First-principles data

Ce$_{2}$Ni$_{2}$Sn (Immm)
functional: GGA-PBE
ΔE$_{f}$: -0.50 eV per atom

MnBr$_{2}$ (P2/m)
functional: r2SCAN+rVV10
ΔE$_{f}$: -1.20 eV per atom
measured: MnBr2 (hexagonal, P-3m1): formation enthalpy -384.9 kJ/mol (298 K)